Computed values

Al(CH3)2Cl adsorbed on Al/Cu-terminated θ-CuAl2(101) / RPBE//rev-vdW-DF2 (remark: the same calculation in rev-vdW-DF2 missed its lab check on binding energies) / harmonic-oscillator adsorption free energy at 10 Pa, 200 °C 0.81 eV / harmonic-oscillator adsorption free energy at 10 Pa, 300 °C 1.07 eV / harmonic-oscillator adsorption free energy at 10 Pa, 400 °C 1.32 eV
amorphous GaZnO_x (Ga/Zn = 2/1), Ga atom (bonded to 4 O at 1.83 to 1.89 Å) (the highest in coupling of 3 such), quenched sample no. 7, free of defects / LAK on r2SCAN geometries (remark: such values missed their lab check; a learned potential made the glass) / gallium-71 quadrupolar coupling C_Q 18.5 MHz
(OH + H)/Si(100)-(2×1) (one pair per dimer, all OH on one side of the row), C atom (in a molecule with no bond to the surface; bonded to 3 H and C) of intact adsorbed HexSH, coverage = 0.85/nm2 / HSE06 ΔSCF on r2SCAN+rVV10 geometries (remark: its lab check passed, but had no case like this; the surface is metastable, as it has a lower form) / BE(C 1s) relative to E_vac of the surface prior to adsorption (single-line experimental calibration) 289.24 eV
β-Ga₂O₃ (C2/m), complex formed by a Mg substitutional on Ga and a Zn substitutional on Ga, charge -1, spin 1/2, on the Ga site with 4 O at a mean 1.84 Å and the Ga site with 6 O at a mean 2.00 Å, about C1 symmetry, nucleus: O with 3 Ga at 1.86 to 1.99 Å, 2.53 Å from the atom with the most spin / r2SCAN on HSE06 geometries (remark: in a test radical the isotropic part was over 25% off the all-electron value) / ¹⁷O A_iso -34.7 MHz / ¹⁷O anisotropic hfi parameter (A∥ − a)/2 -25.3 MHz
RhSi (Pnma), La substitutional on Rh, rich limits from the elemental reference phases or the onset of spontaneous vacancy formation, neglecting secondary compound phases / optB86b-vdW on r2SCAN geometries (remark: not checked against measurements) / defect formation energy of dissolved La, Rh-rich chemical potentials, bulk La reference 3.12 eV / defect formation energy of dissolved La, Si-rich chemical potentials, bulk La reference 1.56 eV
Ru(0001) slab with H adatoms in threefold fcc sites at full monolayer coverage, C atom (bonded to 3 H and N) of intact adsorbed MeNH2, coverage = 0.99/nm2 / r2SCAN+rVV10 / C–H bond length 1.09 Å / C–N bond length 1.47 Å / vertical offset Δz from the highest non-H atom of the pre-adsorption surface 3.3 Å
As₂Se₃ (amorphous), reaction As-As + HF → As-F + H-As of one molecule with one As-As bond, at one 2.57 Å bond picked for a low product, with the attacked As bonded to 2 Se and 1 As, and the leaving As to 2 Se and 1 As at angles of 97° and 98° to the bond, in the product / r2SCAN+rVV10 (remark: a learned potential made the glass) / separation between the attacked As and the departing As 3.94 Å / interatomic distance from the attacked As center to the F of the reacting molecule 1.84 Å / separation between the incoming molecule's F and the transferred H 4.39 Å / r(leaving As···transferred H) 1.53 Å
interstitial Mn in organosilicate glass (SiCOH) with a CH3/Si ratio of 2/3, net charge 0, mean of the cells / r2SCAN (remark: not checked against measurements; the glass is a bond-switching model) / E_m for migration 10 Å away from the lowest-energy site 2.17 eV
AlP (F4̄3m), substitutional Si on the P site at the Al-core 30° Shockley partial, Burgers vector 1/6⟨112⟩, line along ⟨110⟩, glide plane (111), core structure: glide set, with its core atoms paired along the line, one defect per 15.5 Å of line / HSE06 on r2SCAN geometries (remark: the same calculation in r2SCAN missed its lab check in Si; includes the potential of a charged line, which depends on the cell) / binding energy of the defect to the dislocation, positive for attraction, Fermi level 55% of the way from VBM to CBM, charge state +1 at the core vs -1 in the bulk 0.96 eV / E_b to the dislocation (q = +1, E_b > 0 attractive) 2.59 eV / E_b to the dislocation (q = -1, E_b > 0 attractive) 0.18 eV
Be (P6₃/mmc), pure shear stress on the (101̄0) plane in the [1̄21̄0] direction / r2SCAN / stiffness of the softest long-wavelength acoustic mode at a shear strain of 14% 17.9 GPa
GeSe (amorphous), reaction Ge-Ge + HF → Ge-F + H-Ge of one molecule with one Ge-Ge bond, at one representative 2.5 Å bond, attacked Ge coordinated to 2 Se and 2 Ge, leaving Ge coordinated to 2 Se and 2 Ge at 92°, 99° and 144° to that bond / r2SCAN on r2SCAN+rVV10 geometries (remark: the same calculation in r2SCAN+rVV10 missed its lab check on reaction energies; a learned potential made the glass) / reaction energy ΔE referenced to the isolated molecule and the bare glass, negative if favorable 0.54 eV
GaN, Ag substitutional on Ga, charge 0, spin 1, about Cs symmetry, nucleus: N with 3 Ga at 1.89 to 1.92 Å and 1 Ag at 2.13 Å, 3.49 Å from the atom with the most spin, mean of 2 alike / DD-PBE0 on HSE06 geometries / ¹⁴N Fermi contact hyperfine constant 4.34 MHz / ¹⁴N dipolar HFCC A_dip (A∥ = A_iso + 2A_dip) 3.86 MHz / quadrupolar coupling constant C_Q for nitrogen-14 -0.82 MHz / integrated spin magnetization in the atom's Voronoi volume 0.181 electrons
scission of surface-bound Hf(NH)Cl into surface-bound HfCl and NH on the Hf/N termination of HfN(100) / optB88-vdW//rev-vdW-DF2 (remark: the same calculation in rev-vdW-DF2 missed its lab check) / E_a from the adsorbed reactant 2.55 eV
hydroxylated monoclinic HfO₂(1̄11) surface (terminal OH 2.3 nm⁻², bridging OH 2.3 nm⁻²) after adding HF at 6.1 nm⁻², recoil ejection of H2O from the surface, outward-normal kick to the whole H₂O, not covalently bound to the surface, O topmost, 1.31 nm² surface cell at 0 K / r2SCAN+rVV10 on r2SCAN geometries (remark: not checked against measurements) / rigid separation energy of neutral H₂O from the surface (no atoms relaxed) 1.01 eV
2-propanol adsorbed on bare Al(111), molecular adsorption, coverage 0.91 nm⁻² / vdW-DF2 (remark: the same calculation in r2SCAN+rVV10 missed its lab check) / adsorption energy, negative when adsorption is favourable -0.47 eV
AlN, complex formed by a Si substitutional on Al and a N-site vacancy, charge -3, spin 1/2, about Cs symmetry, nucleus: Al with 4 N at 1.81 to 1.93 Å, 3.24 Å from the atom with the most spin, mean of 2 alike / HSE06 / ²⁷Al C_Q -9.43 MHz / EFG asymmetry (V_xx − V_yy)/V_zz 0.24 / integrated spin magnetization in the atom's Voronoi volume -0.001 electrons / p-orbital spin population in the atom's PAW sphere -0.001 electrons
the aqueous cleavage of the Ta-O bond of TaO(OH)2-OTaO(OH)2 (a cluster model of Ta2O5) by OH⁻, no further explicit waters, etchant at 1 mol/L, hydrolysis / ωB97M-V/C-PCM//B3LYP-D4 (remark: this method missed its lab check; includes the metal's uptake of water; the metal may hold too few waters; with so few waters the separated reactants lie too high, so the etchant seems too reactive; forms with a further bridge, which can be much lower, were left out) / Gibbs free energy of association of the separated reactants into the reactant complex at 25 °C -175.3 kJ/mol / product-complex free energy at 25 °C, referenced to the free reactants -83.5 kJ/mol
one F atom on free-standing graphene with a six-atom hole (one ring) whose 6 rim atoms are replaced by N, where it lands / rev-vdW-DF2 on r2SCAN+rVV10 geometries / M_tot (spin) 0.00 μ_B
clean anatase TiO₂(101), surface Ti atom (bonded to 5 O and H; 0.9 Å below the adsorbate-free surface's top heavy atom) beside intact adsorbed trisilylamine, coverage = 0.86/nm2 / PBEsol ΔSCF on r2SCAN+rVV10 geometries (remark: its lab check passed, but had no case like this; its calibration, in a metal, may not carry over; at best metastable, as a reacted form is lower; less sure, as electrons probably drifted into a level that the hole pulls down; less sure for a transition metal in a compound) / BE(Ti 2p3/2) relative to E_vac of the surface prior to adsorption (single-line experimental calibration) 462.82 eV
amorphous InGaO_x (In/Ga = 2/1), In atom (bonded to 6 O at 2.07 to 2.42 Å), quenched sample no. 5, free of defects / r2SCAN with semicore states (remark: such values missed their lab check, which had only other elements; a learned potential made the glass) / quadrupole coupling constant C_Q of ¹¹⁵In 193 MHz
Nb2N (P-31m), dissolved Be, rich limits set by the pure elements or spontaneous vacancies, ignoring other compounds / RPBE on r2SCAN geometries (remark: not checked against measurements) / equilibrium interstitial diffusion activation energy Q in the Nb-rich limit, measured from its lowest-energy site 3.07 eV / equilibrium interstitial diffusion activation energy Q in the N-rich limit, measured from its lowest-energy site 2.99 eV
the aqueous cleavage of the Si-O bond of SiF3-OGa(OH)2(H2O) (a cluster model of a silicate of Ga) by HF, 3 further explicit waters, etchant at 1 mol/L, an alternative to the lowest path found, associative path / ωB97M-V/SMD//B3LYP-D4 (remark: this method missed its lab check; the metal has fewer neighbors than in many solids, so may react far more easily than its film; the metal may hold too few waters; forms with a further bridge, which can be much lower, were left out) / activation free energy at 25 °C (largest rise from the reactants or any earlier minimum) 37.8 kJ/mol
GaAl₃P₄ (P4̄3m), Ba substitutional on Al, chemically ordered alloy, elemental reservoirs (Δμ_i = 0 for all species) / r2SCAN with HSE06 band edges + a polaron self-interaction correction (remark: not converged with the cell's size; not checked against measurements) / formation energy (E_F = E_g/2) 2.80 eV / lowest-formation-energy charge state at midgap 0.00 e
baddeleyite (ZrO₂), complex formed by a Ga substitutional on Zr and a Nb substitutional on Zr, charge -1, spin 1/2, about C1 symmetry, nucleus: Nb with 7 O at 1.99 to 2.28 Å, part of the defect and with the most spin / r2SCAN on HSE06 geometries / integrated spin magnetization in the atom's Voronoi volume 0.730 electrons